ScNb$_{2}$N$_{3}$ [P-1] (no spin) was studied in r2SCAN, where its crystal density equals 6.46 g/cm³, its E$_{coh}$ equals 6.70 eV/atom and its total density of states (TDOS) at E$_{F}$ equals 0.272 per eV per atom.
CrNbS$_{2}$ [Pc] was studied in r²SCAN+rVV10, where its mean atomic volume equals 16 A^3/atom.
CdCr$_{3}$S$_{4}$ [Pmn2$_{1}$] was studied in r2SCAN, where its shear modulus G equals 18 GPa and its elastic modulus (E) equals 47 GPa.
Within r²SCAN with spin-orbit coupling, FrMoO3F [P4bm] is found to have a valence-band-edge spin splitting calculated with r²SCAN of 0.000 meV, a r2SCAN k-linear spin-splitting coefficient at the VBM of 0.01 eV Å, a r2SCAN Rashba fraction of the VBM spin texture of 0.00 %, a CBM spin splitting (r2SCAN) of 0.000 meV and a linear spin-splitting coefficient at the conduction band minimum (r2SCAN) of 0.00 eV Å.
Within r2SCAN, Nb$_{2}$MoO$_{6}$ [P4$_{2}$nm] is found to have a crystal density of 5.94 g/cm³, a formation energy with respect to competing phases of 45 meV atom⁻¹ and an E$_{coh}$ of 6.50 eV/atom.
Within HSE06, V5Si4O13F2 [P1] is found to have a calculated bandgap energy of 1.3 eV.
La4BiSbO10 [Pnma] (no spin) was studied in r²SCAN+rVV10, where its mean atomic volume equals 15 A^3/atom.
TiVO$_{3}$ [Pnma] was studied in r²SCAN+U, where its maximum local magnetic moment equals 1.69 Bohr magnetons, its saturation magnetisation μ_0M_s equals 0.70 T, its Fermi-level spin polarization magnitude equals 100 % and its energy gain of the FM state over the most stable alternative spin configuration equals 9 meV per magnetic atom.